formula, case, functional, remark, activation energy of diffusion [eV]
additional F atom in a-Ir45Ta55, "single cell, highest saddle along the lowest-barrier percolating path, neighbours Ta at 2.06, 2.07, 2.10, 2.43 Å, no ZPE", PBEsol on rescaled r2SCAN geometries, "not checked against measurements; a site's energy may be too low, if the glass itself settled; a most stable site has a host atom moved to another place, and a lower one may have been missed; the search's rougher settings may have chosen the wrong site or path; an unconverged hop may be higher; for H in metallic glasses such barriers are mostly above the measured ones; a learned potential made the glass", 2.37
an extra S atom in amorphous Ta2N, "in one cell, at the highest saddle of the easiest endless path, with nearby atoms Ta 2.25, Ta 2.34, Ta 2.38, Ta 2.44, Ta 2.53, Ta 2.78 Å away, without zero-point energy", RPBE on rescaled r2SCAN geometries, "not checked against measurements; a most stable site has a host atom moved to another place, and a lower one may have been missed; an unconverged hop may be higher; for H in metallic glasses such barriers are mostly above the measured ones; a learned potential made the glass", 3.22
additional O atom in a-W64B20N16, "in one simulation cell, at the highest saddle point of the most favorable long-range diffusion path, 1.97, 2.03 and 2.18 Å from neighboring W atoms, excluding zero-point energy", PBEsol on rescaled r2SCAN geometries, "not checked against measurements; a most stable site has a host atom moved to another place, and a lower one may have been missed; an unconverged hop may be higher; for H in metallic glasses such barriers are mostly above the measured ones; a learned potential made the glass", 2.16
additional Ar atom in a-Ti35Al15N50, "in one cell, at the highest saddle of the easiest endless path, with nearby atoms Ti 2.20, Al 2.32, Ti 2.33, N 2.41 Å away, without zero-point energy", DFT-r2SCAN, "not checked against measurements; a most stable site has a host atom moved to another place, and a lower one may have been missed; for H in metallic glasses such barriers are mostly above the measured ones; a learned potential made the glass", 4.23
additional Br atom in a-TiSi, "in one cell, at the highest saddle of the easiest endless path, with nearby atoms Ti 2.40, Ti 2.42, Ti 2.47, Ti 2.68, Ti 3.00 Å away, without zero-point energy", PBEsol on rescaled r2SCAN geometries, "not checked against measurements; a site's energy may be too low, if the glass itself settled; a saddle's energy may be too low, if the glass itself settled; a most stable site has a host atom moved to another place, and a lower one may have been missed; for H in metallic glasses such barriers are mostly above the measured ones; a learned potential made the glass", 3.34
an extra B atom in amorphous Ta36Si14N50, "mean over cells, without zero-point energy", RPBE on rescaled r2SCAN geometries, "not checked against measurements; the glass itself settled at a site, which makes this unsure; the glass itself settled at a saddle, which makes this unsure; a most stable site has a host atom moved to another place, and a lower one may have been missed; for H in metallic glasses such barriers are mostly above the measured ones; a learned potential made the glass", 2.55
additional Cl atom in a-W64B20N16, "in one cell, at the highest saddle of the easiest endless path, with nearby atoms W 2.22, W 2.27, W 2.28, W 2.42, W 2.62 Å away, without zero-point energy", RPBE on rescaled r2SCAN geometries, "not checked against measurements; a most stable site has a host atom moved to another place, and a lower one may have been missed; for H in metallic glasses such barriers are mostly above the measured ones; a learned potential made the glass", 3.85
additional Cl atom in a-Ru72B28, "mean across simulation boxes, uncorrected for zero-point motion", DFT-r2SCAN, "not checked against measurements; a most stable site has a host atom moved to another place, and a lower one may have been missed; one hop may have a higher saddle; leaves out a cell with no converged saddle; for H in metallic glasses such barriers are mostly above the measured ones; a learned potential made the glass", 2.65